Calculated properties

Formula; Space group; Case; Functional; Remark; Result
Na2CdBr4 (sodium cadmium bromide); Cmmm, orthorhombic; -; DFT-PBEsol; -; "Hill-averaged shear modulus GH 9.05 GPa; E_VRH 22.69 GPa; νH 0.254; longitudinal sound velocity vl (polycrystalline) 2.646 km/s; transverse elastic wave velocity in the polycrystal 1.520 km/s; elastic-constant Debye temperature TD 163.7 K"
intermetallic Nb6FeSn2; P31m, trigonal; -; DFT (r2SCAN); -; "a-axis length 7.442 angstrom; c-axis length 3.414 angstrom"
Pb6Se5Te; C2/m, monoclinic; (010) surface, 19.6 Å thick; DFT (LDA); -; ionization potential (IP) 4.67 eV
K3In2Br5 (potassium indium bromide); I4/mmm, tetragonal; -; hybrid DFT (HSE06); -; E_form -1.46 eV/atom
Y2Pd6PS7; R3, rhombohedral; long dopant–dopant distance; rSCAN; -; electronic density of states near the Fermi level (within about 0.4 eV) 0.236 states/eV per atom
RuAsSe; P21/c, monoclinic; point defect Cl_Se, substitution level 1/12; DFT (r2SCAN); -; "total magnetic moment per cell 1 Bohr magnetons; largest local spin magnetic moment μ_spin 0.360 Bohr magnetons"
intermetallic Rh2Sn; Pnma, orthorhombic; (110) surface, 8.4 Å thick; HSE12; -; calculated E_gap 0.00 eV
intermetallic ZrTi2Mo; P4/mmm, tetragonal; vanadium atom occupying a titanium lattice site, substitution level 1/16; PET-OMat-S (machine-learned potential); -; substitution energy 0.15 eV
intermetallic W3Ru; Pm-3n, cubic; -; hybrid DFT (HSE06); -; electronic density of states near the Fermi level (within about 0.4 eV) 0.760 states/eV per atom
intermetallic YPd2Cu; Fmmm, orthorhombic; -; SevenNet-l3i5 (machine-learned potential); -; cell volume per atom 17.6 Å^3/atom
cobalt sulfarsenide; Pca21, orthorhombic; (010) surface, 16.5 Å thick; hybrid DFT (HSE06); -; "average nearest-neighbor distance 2.241 angstrom; vertical distance between the film's topmost and bottommost nuclei 15.12 angstrom; shortest interatomic contact 2.138 angstrom"
Ca6Mg2N (calcium magnesium nitride); Fm-3m, cubic; -; DFT-PBEsol; without LO-TO splitting; maximum zone-center phonon frequency (no LO-TO splitting) 320 cm^-1
HfTi3Bi2P2 (hafnium titanium bismuth phosphide); P3m1, trigonal; (11-20) surface, 7.3 Å thick; hybrid DFT (HSE06); -; electron work function 4.22 eV
intermetallic Sc3NiAl5; P-62m, hexagonal; (10-10) surface, 17.3 Å thick; optB86b-vdW; doubtful: it includes the strain energy of another functional's geometry; γ_surf 1.69 J m⁻²
CsVSSe2; P-1; (010) surface, 19.7 Å film; PBEsol+DMFT; -; "maximum long-time d-shell magnetic moment in the paramagnetic phase 1.306 Bohr magnetons; max. instantaneous d moment 2.108 Bohr magnetons"
PbCl2; -; (001) film, about 9 Å thick, with Br for the outermost Cl; HSE06@PBE; -; ionization potential (IP) 7.24 eV